Calculated properties

We ran HSE06 on SrCoO6Br [P312] (lattice fixed to that of SrCoO6I) and found that its calculated VBM–CBM gap is 3.13 eV. We ran HSE06 on NbRhPtZn [I-4m2] and found that its calculated VBM–CBM gap is 0.00 eV. We ran PBE0-1/3 on MgSiO3 post-perovskite [Cmcm] and found that its calculated VBM–CBM gap is 8.68 eV. Experiment gives MgSiO3 (enstatite, Pbca) a band gap of 8.8 eV (300 K, normal-incidence specular reflectance). We ran HSE06 on CdTe [P4_2/mnm] and found that its calculated VBM–CBM gap is 1.64 eV. Experimentally, CdTe (phase not stated) has a band gap of 1.44 eV (300 K, direct; zincblende and wurtzite not distinguished). When In2Al3P4Sb [R3m] ((11-20)-plane biaxial strain: +2%, cell clamped out of plane) is calculated with r²SCAN, the calculated VBM–CBM gap is 0.66 eV. We ran v2-sregTM on W5Ag [Cmmm] and found that its calculated VBM–CBM gap is 0.00 eV. When CdB2GeO6 [R-3] is calculated with HSE06, the calculated VBM–CBM gap is 5.41 eV. When Ir4SbAs3Se4 [R3] is calculated with DD-RSH-CAM, the calculated VBM–CBM gap is 1.89 eV. When Nb6IrPd [I4/mmm] is calculated with HSE06, the calculated VBM–CBM gap is 0.00 eV. We ran HISS on SrTiO3 [P2_1/m] (uniaxial [001] strain of +3%, laterally clamped) and found that its calculated VBM–CBM gap is 6.53 eV. As measured, unstrained SrTiO3 (perovskite, Pm-3m) has a band gap of 3.3 eV. When LaAs2O4I [P4/mmm] is calculated with HSE06, the calculated VBM–CBM gap is 0.00 eV. When GaAlB2P4 [Amm2] is calculated with HSE06, the calculated VBM–CBM gap is 1.40 eV. When GaPSSe3 [P1] is calculated with AM05, the calculated VBM–CBM gap is 1.62 eV. We ran GW (G0W0 from r2SCAN) on Cs2SrZn2Se4 [C2/m] and found that its calculated VBM–CBM gap is 3.35 eV. When NiRu [Pm-3m] (on the lattice of NiMn) is calculated with HSE06, the calculated VBM–CBM gap is 0.00 eV. When PdIn2 [I4/mcm] is calculated with vdW-DF3-opt2, the calculated VBM–CBM gap is 0.00 eV.